formula & space group & system & theory & remark & result \\
\hline
ordered In$_{0.6}$Al$_{0.4}$P$_{0.6}$Sb$_{0.4}$ & Cm & neutral Sb-on-Al antisite defect ($\mathrm{Sb_{Al}}$) (next to 4 P), 30-atom supercell & DFT-r2SCAN & - & computed occupied-unoccupied gap 0.022 eV \\
MgNiP$_2$O$_7$ & C2 & As at the O position ($\mathrm{As_{O}}$) (site 1 of 4), on 1 of 21 sublattice sites & DFT-r2SCAN & doubtful: two programs disagree under PBEsol & computed occupied-unoccupied gap 1.371 eV \\
Pb$_3$Sn$_2$SeTe$_4$ & Cm & As at the Te position ($\mathrm{As_{Te}}$) (site 2 of 4), on 1 of 12 sublattice sites & vdW-DF-cx & - & computed occupied-unoccupied gap 0.000 eV \\
In2Al2AsSb3 & P-4m2 & neutral As-on-Sb antisite (next to 4 In), 32-atom cell & DFT (LDA) & - & computed occupied-unoccupied gap 0.000 eV \\
IGZO & R3m & Ag at the In position ($\mathrm{Ag_{In}}$), on 1 of 4 sublattice sites & DFT-PBEsol & - & computed occupied-unoccupied gap 0.157 eV \\
Y$_2$Ru$_3$Ge$_5$ & C2/c & - & DFT-PBEsol & - & computed occupied-unoccupied gap 0.000 eV \\
Ti6Ga2O & Fm-3m & neutral O vacancy, 36-atom cell & DFT-PBEsol & - & computed occupied-unoccupied gap 0.000 eV \\
In$_6$N$_5$As & Cm & - & DFT-HSE06 & - & computed occupied-unoccupied gap 0.026 eV \\
In$_7$PAs$_4$Sb$_2$ & P1 & neutral As-on-Sb antisite defect ($\mathrm{As_{Sb}}$) (site 1 of 2), 28-atom supercell & DFT-r2SCAN & - & computed occupied-unoccupied gap 0.000 eV \\
SiC$_2$N$_4$ & Pn$\bar{3}$m & Ga at the C position ($\mathrm{Ga_{C}}$), on 1 of 16 sublattice sites & DFT-PBEsol & doubtful: the run may have ended in a false, metastable or unconverged electronic or spin state & computed occupied-unoccupied gap 0.000 eV \\
Ga$_6$P$_2$AsSb$_3$ & P3m1 & - & DFT-r2SCAN & - & computed occupied-unoccupied gap 0.000 eV \\
lithium cuprate & C2/m & S at the O position ($\mathrm{S_{O}}$), on 1 of 12 sublattice sites & r2SCAN0 & - & computed occupied-unoccupied gap 3.678 eV; net spin magnetic moment per cell 6 μB; largest local magnetic moment (spin contribution) 0.756 μB \\
ordered Hg$_{0.2}$Zn$_{0.8}$S$_{0.2}$Se$_{0.8}$ & R3m & P at the Se position ($\mathrm{P_{Se}}$) (site 1 of 4), on 1 of 12 sublattice sites & DFT-HSE06 & - & computed occupied-unoccupied gap 0.000 eV \\
Sn6Ge5Si5 & P3m1 & Bi substituting for Ge (site 1 of 5), 1 in 15 & DFT-PBEsol & - & computed occupied-unoccupied gap 0.000 eV \\
Ta$_3$S$_5$ & P1 & Cl at the S position ($\mathrm{Cl_{S}}$) (site 10 of 10), 10% Cl doping & DFT-r2SCAN & - & computed occupied-unoccupied gap 0.000 eV \\
Cu$_2$CdSnTe$_4$ & I$\bar{4}$2m & P at the Te position ($\mathrm{P_{Te}}$), on 1 of 16 sublattice sites & DFT-PBEsol & - & computed occupied-unoccupied gap 0.000 eV \\
wurtzite boron phosphide & - & Ni at the B position ($\mathrm{Ni_{B}}$), on 1 of 36 sublattice sites & DFT-HSE06 & - & computed occupied-unoccupied gap 0.000 eV \\
elpasolite K$_2$LiAlH$_6$ & - & neutral vacant H site ($\mathrm{Va_{H}}$), 40-atom supercell & RS-DDH & - & computed occupied-unoccupied gap 1.878 eV; net spin magnetic moment per cell 1 μB; largest local magnetic moment (spin contribution) 0.089 μB \\
Y$_3$Sc$_4$N$_7$ & I4mm & Zr at the Sc position ($\mathrm{Zr_{Sc}}$) (site 1 of 4), 25% Zr doping & DFT-HSE06 & - & computed occupied-unoccupied gap 0.000 eV \\
SnSi$_2$Ge$_3$ & Cc & neutral interstitial Sn ($\mathrm{Sn_{i}}$), 36-atom supercell & vdW-DF2 & - & computed occupied-unoccupied gap 0.000 eV \\
ordered In$_{0.875}$Ga$_{0.125}$P$_{0.125}$As$_{0.875}$ & P1 & - & DFT (LDA) & - & computed occupied-unoccupied gap 0.021 eV \\
MgCd4ZnTe6 & P3m1 & Ag substituting for Cd (site 3 of 4), 1 in 12 & r2SCANh & - & computed occupied-unoccupied gap 0.000 eV \\
AuCuGa$_2$O$_4$ & P$\bar{6}$m2 & Ni at the Cu position ($\mathrm{Ni_{Cu}}$), on 1 of 4 sublattice sites & DFT-PBEsol & - & computed occupied-unoccupied gap 0.000 eV \\
ordered ZrS$_{0.4}$Se$_{1.6}$ & P$\bar{1}$ & Bi at the S position ($\mathrm{Bi_{S}}$), on 1 of 4 sublattice sites & HSE06+D3(BJ) & - & computed occupied-unoccupied gap 0.000 eV \\